Computed values

compound	symmetry	functional	result	experiment
BiSnF5	No. 8	r2SCAN	C11 58.7 GPa; C12 17.7 GPa; C13 5.8 GPa; C22 72.8 GPa; C23 10.3 GPa; C33 52.5 GPa	-
Ca3TeO4Br2	No. 38	r2SCAN	C11 135 GPa; C12 24.4 GPa; C13 16.7 GPa; C22 126 GPa; C23 15.1 GPa; C33 48.8 GPa	-
CaF2	Fm-3m	r2SCAN	C11 172 GPa; C12 48.6 GPa; C44 35.2 GPa	C11 = 164.6 GPa (fluorspar, single crystal, 298 K), C12 = 44 GPa (single crystal, 298 K, adiabatic), C44 = 33.7 GPa (cubic, single crystal)
Ca2CoTiO6	No. 14	r2SCAN+U	C44 122 GPa; C55 107 GPa; C66 94.1 GPa; C15 1.4 GPa; C25 -1.5 GPa; C35 0.3 GPa	-